| Compound | Space group | System | Functional | Remark | Result |
|---|---|---|---|---|---|
| HfO$_{2}$, polar orthorhombic phase (Pca21) | - | epitaxially strained to the (111) plane of the polar phase at -2% biaxial strain, in its own lowest-energy orientation | r2SCAN meta-GGA | not checked against measurements | total energy relative to the ferroelectric orthorhombic (Pca2_1) film 0.0 meV per formula unit |
| indium gallium zinc oxide | R3m, no. 160 | substitutional cerium impurity at the indium site | DD-RSH-CAM | - | minimum Ce–O interatomic distance in charge state +1 2.23 Å; off-center displacement of Ce (charge state +1) 0.11 Å; minimum Ce–O interatomic distance in charge state 0 2.35 Å; off-center displacement of Ce (charge state 0) 0.05 Å |
| BCl$_{3}$ on mono-Cl-terminated Si(100)-(2×1), both dimer atoms carrying one Cl each | - | molecularly adsorbed at 0.85 per nm² | RPBE-D3//r2SCAN+rVV10 | not checked against measurements | adsorption energy (negative if bound) -0.22 eV |
| gas-phase ion-pair dissociation e⁻ + MoH$_{2}$F$_{3}$ → MoHF$_{3}$⁺ + H⁻ + e⁻ | - | - | B2GP-PLYP-D3(BJ)//ωB97X-D3(BJ) | not checked against measurements | 0 K thermochemical limit for the reaction 10.65 eV |